When the etch step (*O)3SiF + SF4(g) → (*O)2SiF2 + *OSF3 (SF4 breaking the Si-O back bond) on hydroxylated (101) face of α-cristobalite (SiO2) bearing 4.9 Q³ silanols per nm² (1.63 nm² cell) is calculated with transition-state theory on HSE06-D3(BJ)//r²SCAN+rVV10 (remark: r2SCAN+rVV10 missed its lab check on barriers), the decadic logarithm of the barrier-crossing frequency per vacant site in s⁻¹ from the gas at 1 Torr and 25 °C is -16.0, the decadic logarithm of the barrier-crossing frequency per vacant site in s⁻¹ from the gas at 1 Torr and 250 °C is -8.9, the decadic logarithm of the barrier-crossing frequency per vacant site in s⁻¹ from the gas at 1 Torr and 600 °C is -5.0, the log10 k (k in s⁻¹, reaction from the adsorbed state, 25 °C) is -12.7, the log10 k (k in s⁻¹, reaction from the adsorbed state, 250 °C) is -2.3 and the log10 k (k in s⁻¹, reaction from the adsorbed state, 600 °C) is 3.3.

We ran transition-state theory on ωB97M-V//r²SCAN+rVV10 on the reaction Si3H8(g) + H* → SiH3* + Si2H6(g) (exchange with a surface group; the molecule's Si atom gives one of its own H atoms to the leaving group, and takes the surface's) at a surface Si atom on H-terminated Si(110) (1.25 nm² cell) (remark: not checked against measurements) and found that its log10 of the number of barrier crossings per second per free site from the gas at 1 Torr, 400 °C is -9.2, its log10 of the number of barrier crossings per second per free site from the gas at 1 Torr, 600 °C is -6.8, its log10 of the number of barrier crossings per second per free site from the gas at 1 Torr, 800 °C is -5.2, its log10 of the number of barrier crossings per second per free site from the gas at 1 Torr, 1000 °C is -4.1, its log10 of the surface reaction rate constant in s⁻¹, starting from the adsorbed state, at 400 °C is -0.8 and its log10 of the surface reaction rate constant in s⁻¹, starting from the adsorbed state, at 600 °C is 2.2.